{"compound": "free-standing (001) slab of polar orthorhombic (Pca21) HfO2 with 6 cation layers", "system": "biaxially strained by -1.5%, bare surfaces, polar axis [001], surface polarity assigned as cut", "method": "r2SCAN on r2SCAN+rVV10 geometries", "remark": "not checked against measurements; the film left that phase as it relaxed, and what it became depends on the search", "slab excess energy over the equally strained bulk, divided by the combined area of both faces [J/m2]": 1.533, "total energy minus that of the strain-free bulk P21/c structure [meV per cation]": 498.6, "difference in vacuum energy level, positively poled face minus negatively poled face [eV]": 0.00}
{"compound": "t-ZrO2 (100) slab in vacuum (P42/nmc, 6 cation layers)", "system": "indexed with a = 3.6 Å, b = 3.6 Å, c = 5.2 Å, no adsorbates", "method": "PBEsol on r2SCAN+rVV10 geometries", "remark": "not checked against measurements; the film left that phase as it relaxed, and what it became depends on the search", "surface excess energy per unit area relative to the parent crystal, averaged over both sides [J/m2]": 1.153, "relative energy ΔE referenced to monoclinic P21/c bulk [meV per cation]": 527.3, "size of the vacuum-level shift from one face to the other [eV]": 0.00}